First-principles data

r2SCAN+rVV10 shifted to the HSE06 gap gives K2Ce2SnSe6 [C2/m] a n(0) of 2.71, an optical dielectric constant of 7.33, a real refractive index (589 nm) of 2.69, a long-wavelength Δn of 0.586, a birefringence Δn at 589 nm of 0.271 and a direct absorption onset at α = 1 μm⁻¹ of 1.26 eV.
r2SCAN meta-GGA gives Hf1 Na2 Pa1 Se4 [No. 10] an abs(m_spin) on Pa (SOC) of 1.11 μ_B and an abs(m_spin) on Hf (SOC) of 0.27 μ_B.
HSE06 hybrid DFT gives C₁₃H₈Cu₂N₃O₄ [No. 9] a highest Cu on-site moment magnitude within atom-centered spheres of 0.74 μ_B.
r2SCAN+rVV10 predicts that C₁₉H₁₅NOS₂ [No. 4] has an n-type DOS effective mass of 3.6 m_0, a conduction band effective density of states N_c at 300 K of 1.7e+20 cm⁻³, a gap to the next-higher conduction band of 0.11 eV, a valence-band hole effective mass of 13 m_0, a hole density-of-states effective mass of 8.9 m_0 and a 300 K effective density of valence-band states N_V of 6.7e+20 cm⁻³.
r2SCAN meta-GGA predicts that Ga1 Mo1 Ru2 [No. 123] has a volume-normalized absorption cross section of a small nanosphere in water (400–700 nm) of 8.3 μm²/μm³ and a volume-normalized absorption cross section of a small nanosphere in water (700–1350 nm) of 3.7 μm²/μm³.
r2SCAN meta-GGA gives Sr2Pd7 [R-3m] a d_NN(Pd–Pd) of 2.70 Å and a first-neighbor distance r(Sr–Pd) of 3.11 Å.
r2SCAN meta-GGA predicts that LaCu2GeN [Cmcm] has a volume-normalized absorption cross section of a small nanosphere in water (400–700 nm) of 21 μm²/μm³ and a volume-normalized absorption cross section of a small nanosphere in water (700–1350 nm) of 9.5 μm²/μm³.
r2SCAN+rVV10 gives C₁₃H₁₅NO₄ [No. 2] a mean Bader charge on carbon atoms of 0.38 e, a mean Bader charge on hydrogen atoms of 0.06 e, a mean Bader charge on oxygen atoms of -1.15 e and a mean Bader charge on nitrogen atoms of -1.22 e.